{"compound": "second transition state in the aqueous oxidation of the Si-H bond of Si(SiH3)(CH3)(OH)-H (a cluster model of silicon with carbon) by peracetic acid", "system": "3 further explicit waters, etchant at 1 mol/L, multistep oxidation; at this point: H-O forms, Si-H breaks and O-O breaks", "method": "B3LYP-D4/C-PCM", "distance between the central Si and the leaving H [Å]": 1.566, "abs(ν_imag) [1/cm]": 511}
{"compound": "amorphous oxide with a metal composition of In:Ga:Zn = 5:1:3", "system": "O atom (bonded to 1 In, 1 Ga and 2 Zn at 1.84 to 2.12 Å), defect-free, quenched sample 4", "method": "HSE06 on r²SCAN geometries", "remark": "such values missed their lab check; a learned potential made the glass", "C_Q (e²qQ/h) of ¹⁷O [MHz]": -2.66}
{"compound": "monoclinic Ga2O3 (β phase, C2/m) with a substitutional Ti density of 9.5×10²⁰/cm³ (2.5% of the Ga lattice sites)", "system": "periodic array of neutral dopants, site beside 6 O, at the undoped r2SCAN lattice, no spin-orbit coupling", "method": "LAK on r²SCAN geometries", "remark": "not checked against measurements; dopant states pin the Fermi level, so the carrier count is an estimate", "mean energy of the third-lowest majority-spin Ti d level in the conduction band (above the valence band edge) [eV]": 6.37, "bottom of the third-lowest majority-spin Ti d level in the conduction band (above the valence band edge) [eV]": 6.03, "top of the third-lowest majority-spin Ti d level in the conduction band (above the valence band edge) [eV]": 6.97, "filling of the third-lowest majority-spin Ti d level in the conduction band [%]": 0.0, "share on Ti of the third-lowest majority-spin Ti d level in the conduction band [%]": 32}
{"compound": "elementary step H2O(ads) + Br(ads) → HBr(ads) + OH(ads) on tetragonal MoSi2(112) with Si termination", "method": "r²SCAN+rVV10//rev-vdW-DF2", "remark": "the same calculation in rev-vdW-DF2 missed its lab check; a lower minimum lies just before the saddle; the top lies below the separated reactants or products", "activation energy E_a (reference: reactants adsorbed separately) [eV]": 0.31}
{"compound": "Hf_Al at the 180° (11-20) domain wall in wurtzite AlN", "system": "the armchair inversion boundary, charge +1, one defect per 107 Å² of wall", "method": "PBEsol on r²SCAN+rVV10 geometries", "remark": "not checked against measurements; uncorrected for its images' field, which can attract the wall", "energy of attraction between the defect and the domain wall (negative if they repel) [eV]": 0.034, "abs(ΔE) between the two domains [eV]": 0.000}
{"compound": "gaseous Sc(OMe)2", "system": "name: dimethoxoscandium", "method": "B2GP-PLYP-D3(BJ)//ωB97X-D3(BJ)", "remark": "not checked against measurements", "VIE [eV]": 5.79, "IP_ad [eV]": 5.71, "EA (vertical) [eV]": 0.57, "adiabatic electron affinity (AEA) [eV]": 0.63, "vertical photodetachment energy of the anion [eV]": 0.64}
{"compound": "diamond cubic Si", "space_group": "Fd-3m", "system": "B on Si's site next to In on Si's site, net spin 1 μB at charge -1 and 0 μB at charge -2", "method": "HISS + one-dimensional multiphonon theory with HSE06 coupling", "remark": "the pair isn't bound at some charges; from an extrapolated curve; other routes probably dominate; such values missed their lab check badly, and real capture can be far faster", "hole capture cross-section σ_p at 300 K via direct multiphonon emission, defect charge q = -2 before capture [cm²]": 8.8e-20}
{"compound": "NiAs-type PtBi", "space_group": "P63/mmc", "system": "r2SCAN structure", "method": "r²SCAN + Boltzmann transport with a constant relaxation time", "remark": "this method missed its lab check on Hall coefficients for a constant mean free path", "ordinary low-field Hall coefficient R_H for B ∥ a at 295 K (negative for electrons) [×10⁻¹⁰ m³/C]": -0.846, "ordinary Hall resistivity per unit field ρ_H/B at 295 K for weak B along c (negative for electron-like conduction) [×10⁻¹⁰ m³/C]": -1.01, "295 K ordinary Hall coeff. (low field, avg. over directions, − for electrons, + for holes) [×10⁻¹⁰ m³/C]": -0.899}
{"compound": "amorphous In-Ga-Zn oxide (In:Ga:Zn = 2:2:1)", "system": "Ga atom (bonded to 4 O at 1.85 to 1.89 Å), defect-free, quenched sample 2", "method": "r2SCAN", "remark": "such values missed their lab check; a learned potential made the glass", "⁷¹Ga quadrupole coupling C_Q (eQV_zz/h) [MHz]": -16.1, "EFG tensor asymmetry": 0.47}
{"compound": "wurtzite AlN(0001) capacitor with Zr(0001) electrodes under short-circuit boundary conditions", "system": "8 cation planes thick, hcp Zr strained to fit the film, single domain, at the interface that the polarization points away from", "method": "r²SCAN+rVV10", "remark": "not checked against measurements; an electrode reconstructed; an interface reacted", "areal density of N(film)–Zr(electrode) contacts [per nm²]": 72.1, "d_min(N_film–Zr_electrode) [Å]": 2.23, "average N(film)–Zr(electrode) contact distance [Å]": 2.24, "areal density of Al(film)–Zr(electrode) contacts [per nm²]": 36.0, "d_min(Al_film–Zr_electrode) [Å]": 2.88, "average Al(film)–Zr(electrode) contact distance [Å]": 2.89}
{"compound": "scandium-doped GaN, hexagonal BN-like polymorph with planarity enforced, 25% cation-site doping", "system": "clamped to the wurtzite phase's (0001) plane at -3% biaxial strain, one quasi-random Ga36Sc12N48 cell", "method": "r²SCAN+rVV10", "remark": "not checked against measurements", "energy relative to the wurtzite film [meV per formula unit]": 563.6}
{"compound": "pair of neutral Rb and Ag atoms in vacuum", "system": "lowest electronic state found, spin-unrestricted", "method": "scalar-relativistic r²SCAN", "excess of α over β electrons at an interatomic distance of 2.4 Å": 0.00, "excess of α over β electrons at an interatomic distance of 2.6 Å": 0.00}
{"compound": "B3 AlP", "system": "silicon-on-aluminum substitution, charge +1, no free-carrier scattering, 1e20 defects/cm³", "method": "HSE06 (partly with r²SCAN force constants) + T-matrix and Boltzmann transport", "remark": "the same calculation in r2SCAN missed its lab check on dopants that give free carriers; the defect's scattering is probably a little low", "lattice thermal conductivity κ_L at 200 K [W/(m K)]": 147, "lattice thermal conductivity κ_L at 400 K [W/(m K)]": 63.6, "lattice thermal conductivity κ_L at 600 K [W/(m K)]": 40.3}
{"compound": "GaN", "system": "fluorine-on-nitrogen substitution, charge +2, atom: N with 4 Ga at 1.89 to 1.97 Å, 3.2 Å from the defect", "method": "PBEsol ΔSCF on r²SCAN geometries", "remark": "such values missed their lab check", "N 1s core-level shift relative to the perfect crystal [eV]": 0.93}
{"compound": "monoclinic HfO2", "space_group": "P21/c", "system": "Sr on Hf's site", "method": "HSE06", "remark": "this charge state isn't settled", "shortest Sr–O separation, defect charge +2 [Å]": 2.30, "Sr off-site displacement, q = +2 [Å]": 0.77, "shortest Sr–O separation, defect charge 0 [Å]": 2.26, "Sr off-site displacement, q = 0 [Å]": 0.18, "shortest Sr–O separation, defect charge -2 [Å]": 2.26, "Sr off-site displacement, q = -2 [Å]": 0.09}
{"compound": "unpassivated germanium (100) in the p(2×2) tilted-dimer structure", "system": "C atom (bonded to H and 2 O) of intact adsorbed HCOOH, coverage 0.78 per nm²", "method": "r²SCAN on r²SCAN+rVV10 geometries", "net Bader charge of the carbon atom in the ground state [e]": 1.62}
{"compound": "the reaction AlClI2* → AlI2* + Cl* on Al/Co-terminated CoAl(110)", "method": "harmonic transition-state theory on optB88-vdW//rev-vdW-DF2", "remark": "the same calculation in rev-vdW-DF2 missed its lab check on barriers; an adsorbate has partly split", "base-10 logarithm of the forward reaction rate constant in s⁻¹ at 200 °C": 2.9, "base-10 logarithm of the forward reaction rate constant in s⁻¹ at 300 °C": 4.7, "base-10 logarithm of the forward reaction rate constant in s⁻¹ at 400 °C": 5.9}
{"compound": "YNiSn", "space_group": "Pnma, no. 62", "system": "r2SCAN structure, axes b < a < c", "method": "HSE06", "ballistic conductance per unit area across the (111) plane [×10¹⁵ S/m²]": 0.472}
{"compound": "monoclinic (P21/c) ZrO2 with Si on 6.25% of the cation sites and Sn on 6.25% of the cation sites", "system": "stress-free, one quasi-random Zr28Si2Sn2O64 cell", "method": "LDA", "remark": "not checked against measurements; a more distorted form of the stress-free monoclinic phase is lower", "mean electronic dielectric constant": 5.16}
{"compound": "AlF3 (amorphous)", "system": "reaction Al(HCOO)3* → Al vacancy + Al(HCOO)3(g) at a top Al atom (originally bonded to 5 F), 1.39 nm² cell", "method": "ωB97M-V//r²SCAN+rVV10", "remark": "not checked against measurements; one site of one small amorphous model", "etch product desorption energy [eV]": 4.36}
{"compound": "amorphous SiO2 with 4.1 OH per nm²", "system": "etch step (*O)2SiF2 + H2O(g) + H2O(g) → (*O)SiF2(OH) + *OH + H2O(g) (H2O breaking the Si-O back bond, with a second H2O as the proton's relay; once the site has reacted with 1 HF), at the Si that starts bonded to F at 1.57, F at 1.58, O at 1.60 and O at 1.61 Å, whose 1.61 Å bond breaks, 1.45 nm² cell", "method": "r²SCAN+rVV10", "remark": "one patch of a glass that a learned potential made; one site of one small amorphous model; the surface is metastable, as it has a lower form", "ΔE_ZPE, adsorbed reactant to TS [eV]": -0.03, "transition-state ZPVE relative to that of the separated reactants [eV]": 0.15, "ΔZPE for co-adsorption of both molecules prior to reaction [eV]": 0.19, "zero-point correction ΔE_ZPE to the energy of reaction from isolated reactants to isolated products [eV]": 0.10}
{"compound": "Ir(111) with a quarter monolayer of O adsorbed at fcc hollows in a (2×2) pattern", "system": "C atom (bonded to 3 H and C) of intact adsorbed EtOH, coverage 0.98 per nm²", "method": "r²SCAN on r²SCAN+rVV10 geometries", "net Bader charge of the carbon atom in the ground state [e]": 0.01, "Bader charge on core-ionised C, counting the hole's positive charge [e]": -1.12, "Bader electrons gained by the adsorbate upon core-hole creation (overestimates the charge transfer)": 0.23}
{"compound": "graphite(0001)", "system": "one impact of a neutral 5 eV Ar atom, incident at 45° from the normal, on a line that passes 1.90 Å from C at the top and 0.92 Å from C at the top, slab at 0 K, depths below the host's highest atom, negative above it", "method": "r²SCAN molecular dynamics", "remark": "the total energy wasn't well conserved; one trajectory, not a mean", "instantaneous projectile kinetic energy (t = 1.3 fs) [eV]": 5.03, "instantaneous projectile kinetic energy (t = 15.6 fs) [eV]": 4.91, "instantaneous projectile kinetic energy (t = 28.6 fs) [eV]": 4.36, "instantaneous projectile kinetic energy (t = 44.2 fs) [eV]": 2.97, "instantaneous projectile kinetic energy (t = 46.8 fs) [eV]": 2.76, "instantaneous projectile kinetic energy (t = 62.4 fs) [eV]": 2.28}
{"compound": "SiCl adsorbed on the Rh(111) surface precovered with 15.9 × 10^14 Si atoms/cm²", "system": "1.01 nm² cell", "method": "RPBE//rev-vdW-DF2", "remark": "the same calculation in rev-vdW-DF2 missed its lab check on clean surfaces", "E_form (ref. SiH4(g), HCl(g), H2(g)) [eV]": -0.83, "change in E_ads with respect to the pristine surface (positive = less strongly bound) [eV]": 1.47}